underdense amorphous InGaZnO<sub>4</sub> of density 4.75 g/cm³, Zn atom (bonded to 4 O at 1.93 to 2.00 Å), melt-quench model no. 1, without defects / LAK on r²SCAN geometries (remark: such values missed their lab check; a learned potential made the glass) / ⁶⁷Zn quadrupolar coupling constant C_Q 35.5 MHz
amorphous In-Ga-Zn oxide (In:Ga:Zn = 1:1:4), Zn atom (bonded to 4 O; 3.93 Å from the defect) at interstitial H (charge -1; as H on metal; nearest metals Ga at 1.6 Å, Zn at 2.6 Å, Zn at 2.9 Å, Zn at 3.0 Å and Zn at 3.0 Å) / LAK on r²SCAN geometries (remark: such values missed their lab check; a learned potential made the glass; usually not the lowest form at this charge) / ⁶⁷Zn quadrupolar coupling constant C_Q 20.4 MHz